First-principles data

We ran PET-OMat-S (machine-learned potential) on the (100) surface of tetragonal CrNa₃O₄ [I4̄2m] (10.0 Å thin film) and found that its surface energy is 0.65 J/m^2.
We ran r²SCAN on monoclinic Ge₇Si₄C [Cm] and found that its cell length a is 14.25 Å, its unit-cell edge length b is 3.814 Å and its lattice constant c is 9.133 Å.
We ran r²SCAN on a neutral Zr interstitial in Zr4AlC3 [P63/mmc] (48-atom cell) and found that its mean density of states in a window of roughly ±0.4 eV centred on EF is 0.228 states/eV per atom.
We ran GGA-PBEsol on a neutral C vacancy defect (Vac_{C}) (next to 6 Ti) in trigonal Al₂WTi₃C₂ [P3m1] (32-atom supercell, elemental reference states) and found that its formation enthalpy is 3.01 eV.
We ran GGA-PBEsol on Rb on the Ba site (Rb_{Ba}) in orthorhombic CaBaO₂ [Pnma] (site fraction 1/8) and found that its substitution energy is 3.88 eV.
When monoclinic ZnCa₅O₆ [C2/m] is calculated with DD-PBE0, the theoretical largest energy gap near the Fermi level is 6.030 eV and the theoretical energy gap between occupied and unoccupied states is 6.030 eV.
We ran r²SCAN on monoclinic Al₄Pt₇Ni [Pm] and found that its cell volume per atom is 14.2 Å^3/atom.
When EuMg2H6 [P4/mmm] is calculated with PBEsol+U, the max. atomic spin moment ms is 6.717 μ_B.
We ran HSE on the (100) surface of PtPd3 [I4/mmm] (5.8 Å film) and found that its theoretical VBM–CBM gap is 0.00 eV.
We ran r²SCAN on tetragonal Al₃RhRu₂ [P4/mmm] and found that its mean density of states in a window of roughly ±0.2 eV centred on EF is 0.603 states/eV per atom.
When the (001) surface of tetragonal Y₂MgSe₃ [I4/mmm] (8.6 Å thin film) is calculated with r²SCAN+SOC, the mean density of states in a window of roughly ±0.2 eV centred on EF is 0.546 states/eV per atom.
We ran DFT-LDA on BaRhPdBi2 [P-1] and found that its mean density of states in a window of roughly ±0.4 eV centred on EF is 0.613 states/eV per atom.
When Se on the As site (Se_{As}) in tetragonal In₃AgAs₂S₂ [P4̄m2] (site fraction 1/8) is calculated with PET-OMat-S (machine-learned potential), the substitution energy is -0.39 eV.
When P on the Sb site (P_{Sb}) (site 1 of 3) in monoclinic AlGa₂Sb₃ [Cc] (16.7% P doping) is calculated with DD-r²SCANH, the theoretical largest energy gap near the Fermi level is 0.870 eV and the theoretical energy gap between occupied and unoccupied states is 0.870 eV.
When monoclinic Zn₃Hg₂S₃Te₂ [Cm] is calculated with Stillinger-Weber (force field), the cell volume per atom is 24.9 Å^3/atom.
We ran AM05 on the (101̄0) surface of trigonal CoMn [P3̄m1] (4.2 Å thin film) (remark: doubtful) and found that its magnetization M is 0.62 μB per atom.